Computed values

crystal & symmetry & system & functional & result \\
\hline
MgCd$_3$Hg$_2$S$_6$ & P3m1 & - & HSE06 hybrid DFT & enthalpy of formation -0.74 eV/atom \\
FrInO$_2$ & I$\bar{4}$2d & uniaxially strained by +2% along [100], zero transverse strain & DFT (PBEsol) & low-frequency dielectric constant 15.0 \\